Computed values

r2SCAN+U predicts that SrNi2(PO4)2 (P-1) has a phonon contribution to the Helmholtz free energy (T = 50 K) of 85 meV atom⁻¹, a phonon contribution to the Helmholtz free energy (T = 100 K) of 84 meV atom⁻¹, a phonon contribution to the Helmholtz free energy (T = 200 K) of 75 meV atom⁻¹, a phonon contribution to the Helmholtz free energy (T = 298 K) of 61 meV atom⁻¹, a phonon contribution to the Helmholtz free energy (T = 600 K) of -17 meV atom⁻¹ and a phonon contribution to the Helmholtz free energy (T = 1000 K) of -172 meV atom⁻¹.
r2SCAN+rVV10 predicts that RbMgI3 (Pnma) has a phonon contribution to the Helmholtz free energy (T = 50 K) of 15 meV atom⁻¹, a phonon contribution to the Helmholtz free energy (T = 100 K) of 6 meV atom⁻¹, a phonon contribution to the Helmholtz free energy (T = 200 K) of -27 meV atom⁻¹, a phonon contribution to the Helmholtz free energy (T = 298 K) of -72 meV atom⁻¹, a phonon contribution to the Helmholtz free energy (T = 600 K) of -256 meV atom⁻¹ and a phonon contribution to the Helmholtz free energy (T = 1000 K) of -559 meV atom⁻¹.
r2SCAN+rVV10 gives AlCl3 (C2/m) a phonon contribution to the Helmholtz free energy (T = 50 K) of 43 meV atom⁻¹, a phonon contribution to the Helmholtz free energy (T = 100 K) of 40 meV atom⁻¹, a phonon contribution to the Helmholtz free energy (T = 200 K) of 27 meV atom⁻¹, a phonon contribution to the Helmholtz free energy (T = 298 K) of 3 meV atom⁻¹, a phonon contribution to the Helmholtz free energy (T = 600 K) of -109 meV atom⁻¹ and a phonon contribution to the Helmholtz free energy (T = 1000 K) of -317 meV atom⁻¹.
r²SCAN predicts that BaZn₂ (C2/c, monoclinic) has a phonon contribution to the Helmholtz free energy (T = 50 K) of 15 meV atom⁻¹, a phonon contribution to the Helmholtz free energy (T = 100 K) of 6 meV atom⁻¹, a phonon contribution to the Helmholtz free energy (T = 200 K) of -26 meV atom⁻¹, a phonon contribution to the Helmholtz free energy (T = 298 K) of -71 meV atom⁻¹, a phonon contribution to the Helmholtz free energy (T = 600 K) of -252 meV atom⁻¹ and a phonon contribution to the Helmholtz free energy (T = 1000 K) of -553 meV atom⁻¹.
r2SCAN+U gives GaCrTeO₆ (P4₂nm, tetragonal) a phonon contribution to the Helmholtz free energy (T = 50 K) of 79 meV atom⁻¹, a phonon contribution to the Helmholtz free energy (T = 100 K) of 78 meV atom⁻¹, a phonon contribution to the Helmholtz free energy (T = 200 K) of 72 meV atom⁻¹, a phonon contribution to the Helmholtz free energy (T = 298 K) of 60 meV atom⁻¹, a phonon contribution to the Helmholtz free energy (T = 600 K) of -11 meV atom⁻¹ and a phonon contribution to the Helmholtz free energy (T = 1000 K) of -159 meV atom⁻¹.
r2SCAN+rVV10 gives Sc2TeS2 (Immm) a phonon contribution to the Helmholtz free energy (T = 50 K) of 36 meV atom⁻¹, a phonon contribution to the Helmholtz free energy (T = 100 K) of 32 meV atom⁻¹, a phonon contribution to the Helmholtz free energy (T = 200 K) of 15 meV atom⁻¹, a phonon contribution to the Helmholtz free energy (T = 298 K) of -13 meV atom⁻¹, a phonon contribution to the Helmholtz free energy (T = 600 K) of -140 meV atom⁻¹ and a phonon contribution to the Helmholtz free energy (T = 1000 K) of -368 meV atom⁻¹.
r²SCAN gives AgS₂O₆F₂ (P2₁/c, monoclinic) a phonon contribution to the Helmholtz free energy (T = 50 K) of 86 meV atom⁻¹, a phonon contribution to the Helmholtz free energy (T = 100 K) of 83 meV atom⁻¹, a phonon contribution to the Helmholtz free energy (T = 200 K) of 69 meV atom⁻¹, a phonon contribution to the Helmholtz free energy (T = 298 K) of 49 meV atom⁻¹, a phonon contribution to the Helmholtz free energy (T = 600 K) of -46 meV atom⁻¹ and a phonon contribution to the Helmholtz free energy (T = 1000 K) of -222 meV atom⁻¹.
r²SCAN gives BaCu(CO₃)F₂ (P6₃/m, hexagonal) a phonon contribution to the Helmholtz free energy (T = 50 K) of 78 meV atom⁻¹, a phonon contribution to the Helmholtz free energy (T = 100 K) of 76 meV atom⁻¹, a phonon contribution to the Helmholtz free energy (T = 200 K) of 63 meV atom⁻¹, a phonon contribution to the Helmholtz free energy (T = 298 K) of 44 meV atom⁻¹, a phonon contribution to the Helmholtz free energy (T = 600 K) of -52 meV atom⁻¹ and a phonon contribution to the Helmholtz free energy (T = 1000 K) of -231 meV atom⁻¹.
r²SCAN gives LaRhIn₅ (P4/mmm, tetragonal) a phonon contribution to the Helmholtz free energy (T = 50 K) of 19 meV atom⁻¹, a phonon contribution to the Helmholtz free energy (T = 100 K) of 13 meV atom⁻¹, a phonon contribution to the Helmholtz free energy (T = 200 K) of -15 meV atom⁻¹, a phonon contribution to the Helmholtz free energy (T = 298 K) of -54 meV atom⁻¹, a phonon contribution to the Helmholtz free energy (T = 600 K) of -219 meV atom⁻¹ and a phonon contribution to the Helmholtz free energy (T = 1000 K) of -498 meV atom⁻¹.
r²SCAN predicts that Ag₂NiCr₂Se₆ (C2/m, monoclinic) has a phonon contribution to the Helmholtz free energy (T = 50 K) of 26 meV atom⁻¹, a phonon contribution to the Helmholtz free energy (T = 100 K) of 21 meV atom⁻¹, a phonon contribution to the Helmholtz free energy (T = 200 K) of -2 meV atom⁻¹, a phonon contribution to the Helmholtz free energy (T = 298 K) of -36 meV atom⁻¹, a phonon contribution to the Helmholtz free energy (T = 600 K) of -185 meV atom⁻¹ and a phonon contribution to the Helmholtz free energy (T = 1000 K) of -441 meV atom⁻¹.
r²SCAN gives BiRuO4 (C2/c) a phonon contribution to the Helmholtz free energy (T = 50 K) of 62 meV atom⁻¹, a phonon contribution to the Helmholtz free energy (T = 100 K) of 60 meV atom⁻¹, a phonon contribution to the Helmholtz free energy (T = 200 K) of 50 meV atom⁻¹, a phonon contribution to the Helmholtz free energy (T = 298 K) of 31 meV atom⁻¹, a phonon contribution to the Helmholtz free energy (T = 600 K) of -62 meV atom⁻¹ and a phonon contribution to the Helmholtz free energy (T = 1000 K) of -241 meV atom⁻¹.
r²SCAN predicts that β-AlF₃ has a phonon contribution to the Helmholtz free energy (T = 50 K) of 72 meV atom⁻¹, a phonon contribution to the Helmholtz free energy (T = 100 K) of 71 meV atom⁻¹, a phonon contribution to the Helmholtz free energy (T = 200 K) of 65 meV atom⁻¹, a phonon contribution to the Helmholtz free energy (T = 298 K) of 51 meV atom⁻¹, a phonon contribution to the Helmholtz free energy (T = 600 K) of -26 meV atom⁻¹ and a phonon contribution to the Helmholtz free energy (T = 1000 K) of -182 meV atom⁻¹.
r²SCAN gives KLaFe(CN)₆ (P3̄1c, trigonal) a phonon contribution to the Helmholtz free energy (T = 50 K) of 101 meV atom⁻¹, a phonon contribution to the Helmholtz free energy (T = 100 K) of 98 meV atom⁻¹, a phonon contribution to the Helmholtz free energy (T = 200 K) of 87 meV atom⁻¹, a phonon contribution to the Helmholtz free energy (T = 298 K) of 68 meV atom⁻¹, a phonon contribution to the Helmholtz free energy (T = 600 K) of -23 meV atom⁻¹ and a phonon contribution to the Helmholtz free energy (T = 1000 K) of -193 meV atom⁻¹.
r2SCAN+rVV10 predicts that CsAl(NH₂)₄ (P4/n, tetragonal) has a phonon contribution to the Helmholtz free energy (T = 50 K) of 205 meV atom⁻¹, a phonon contribution to the Helmholtz free energy (T = 100 K) of 203 meV atom⁻¹, a phonon contribution to the Helmholtz free energy (T = 200 K) of 194 meV atom⁻¹, a phonon contribution to the Helmholtz free energy (T = 298 K) of 181 meV atom⁻¹, a phonon contribution to the Helmholtz free energy (T = 600 K) of 116 meV atom⁻¹ and a phonon contribution to the Helmholtz free energy (T = 1000 K) of -10 meV atom⁻¹.
r²SCAN predicts that Ba₆PtRu₂O₁₂Cl₂ (P3̄m1, trigonal) has a phonon contribution to the Helmholtz free energy (T = 50 K) of 49 meV atom⁻¹, a phonon contribution to the Helmholtz free energy (T = 100 K) of 46 meV atom⁻¹, a phonon contribution to the Helmholtz free energy (T = 200 K) of 29 meV atom⁻¹, a phonon contribution to the Helmholtz free energy (T = 298 K) of 4 meV atom⁻¹, a phonon contribution to the Helmholtz free energy (T = 600 K) of -112 meV atom⁻¹ and a phonon contribution to the Helmholtz free energy (T = 1000 K) of -323 meV atom⁻¹.
r2SCAN+U gives Na₂NiO₂ (Cmc2₁, orthorhombic) a phonon contribution to the Helmholtz free energy (T = 50 K) of 58 meV atom⁻¹, a phonon contribution to the Helmholtz free energy (T = 100 K) of 57 meV atom⁻¹, a phonon contribution to the Helmholtz free energy (T = 200 K) of 47 meV atom⁻¹, a phonon contribution to the Helmholtz free energy (T = 298 K) of 30 meV atom⁻¹, a phonon contribution to the Helmholtz free energy (T = 600 K) of -62 meV atom⁻¹ and a phonon contribution to the Helmholtz free energy (T = 1000 K) of -240 meV atom⁻¹.